Within GGA-PBEsol, HfPdCuIn (F-43m) (+4.5% biaxial strain in the (110) plane) is found to have a DOS within ~0.2 eV of E_F of 0.418 states/eV per atom, a mean Fermi velocity ⟨v_F⟩ of 4.869 10⁵ m/s, an energy relative to the unstrained structure of 41.76 meV/atom and a ⟨σ_∥⟩ (tension positive) of 8.211 GPa.
SnSi3C2Ge2 (Pmm2) was studied in PBEsol+SOC, where its DOS within ~0.2 eV of E_F equals 0.297 states/eV per atom.